Calculated properties

Calculations on RuO4 adsorbed on a full inhibitor layer of butyltrihydroxysilane (bound by Si(nBu)(OH)3 → SiC4H11O3* + H*; 2.8 per nm²) on methylated a-SiO2 representing SiOCH, with surface densities of 2.8 nm⁻² for Si-CH3 and 1.4 nm⁻² for OH (simulation cell cross-section 1.45 nm²) with transition-state theory on rev-vdW-DF2//r2SCAN+rVV10 (remark: not checked against measurements; one patch of a glass that a learned potential made; the slab may have a lower form; with estimated vibrations) yield an Arrhenius activation energy for molecular desorption (250 °C) of 0.31 eV, a common logarithm of k_des in s⁻¹ for the molecularly adsorbed species leaving intact at 150 °C of 11.7, a common logarithm of k_des in s⁻¹ for the molecularly adsorbed species leaving intact at 250 °C of 12.4 and a common logarithm of k_des in s⁻¹ for the molecularly adsorbed species leaving intact at 350 °C of 12.9.